Calculated properties

Within HSE06 on r2SCAN geometries, a Ga atom (neighbours O at 1.90, 1.92, 1.97, 1.98 and 1.99 Å; nearest metal Zn at 2.80 Å; 3.74 Å from the defect) at interstitial H (charge 0; as H on metal; nearest metals Zn at 1.7 Å, Ga at 2.2 Å, Ga at 2.7 Å, In at 2.9 Å and Zn at 3.2 Å) in amorphous InGaZnO4 (cooled at 3 K/ps) (remark: a learned potential made the glass; this method's Ga and In couplings were 30 to 70% too small in two measured radicals; the isotropic part lacks core polarization; this form is never the stable one in HSE06) is found to have an isotropic ⁶⁹Ga hyperfine coupling of -36.2 MHz, a principal ⁶⁹Ga hyperfine value (smallest in size) of -34.4 MHz, a principal ⁶⁹Ga hyperfine value (middle in size) of -37.1 MHz and a principal ⁶⁹Ga hyperfine value (largest in size) of -37.1 MHz.